Computed values

1. CdHgPCl [Pmm2], +2.4% biaxial strain in the (010) plane: r²SCAN+rVV10 (remark: doubtful) hole mass (harmonic mean over directions) 0.503 m_e